{"formula": "adsorbed MoO2(NH3) on β-phase Mo2N(001) with a mixed Mo–N termination", "xc": "rev-vdW-DF2", "shortest bond from adsorbate Mo to surface Mo [Å]": 2.65, "shortest O-Mo distance (adsorbate O, surface Mo) [Å]": 2.00, "d(Mo–N) in the adsorbate [Å]": 2.27, "d(N–H) in the adsorbate [Å]": 1.02, "d(Mo–O) in the adsorbate [Å]": 1.90}